When HfTaAsP [P63mc] is calculated with PBEsol, the min. optical phonon freq. at Γ (imag. as negative) is 80.01 cm^-1.
We ran PBEsol on Zr₃NiO (zirconium nickel oxide) [Cmcm] (-1% biaxial strain in the (001) plane) and found that its min. optical phonon freq. at Γ (imag. as negative) is 89.80 cm^-1.
We ran r²SCAN on TiNbZn2 [P4/mmm] (+1% uniaxial strain along [100]) and found that its min. optical phonon freq. at Γ (imag. as negative) is 149.6 cm^-1.
When TaNiSi (tantalum nickel silicide) [F-43m] (at 20 GPa) is calculated with vdW-DF3-opt1, the min. optical phonon freq. at Γ (imag. as negative) is 274.2 cm^-1.
We ran PBEsol on CaInAlGe2 [P3m1] and found that its min. optical phonon freq. at Γ (imag. as negative) is 69.69 cm^-1.
When Zn₃Al intermetallic [Pm-3m] is calculated with HSE06, the min. optical phonon freq. at Γ (imag. as negative) is 104.5 cm^-1.
We ran r²SCAN on Ge₄SiSn₃ [Cm] (+3% uniaxial strain along [001], other dimensions held) and found that its min. optical phonon freq. at Γ (imag. as negative) is 43.67 cm^-1.
We ran PBEsol on KLuSe₂ (potassium lutetium selenide) [P-3m1] (+2% biaxial strain in the (10-10) plane) and found that its min. optical phonon freq. at Γ (imag. as negative) is 71.31 cm^-1, its average high-frequency dielectric constant is 5.665 and its orientationally averaged refractive index in the long-wavelength limit is 2.380.
We ran r²SCAN on Co₂AlGe₂ (cobalt aluminum germanide) [P-3m1] (-2% biaxial strain in the (0001) plane) and found that its min. optical phonon freq. at Γ (imag. as negative) is 156.7 cm^-1.
When Ba₄O₃ (barium oxide) [P-43m] is calculated with r²SCAN, the min. optical phonon freq. at Γ (imag. as negative) is 75.20 cm^-1.
When Cu₄S₃Se₅Si₂Zn₂ [P1] (+4.5% shear strain between [001] and [100]) is calculated with PBEsol, the min. optical phonon freq. at Γ (imag. as negative) is 51.42 cm^-1.
We ran PET-OMat-S (machine-learned potential) on PrAuSi (praseodymium gold silicide) [P6₃mc] (remark: doubtful) and found that its min. optical phonon freq. at Γ (imag. as negative) is 41.86 cm^-1.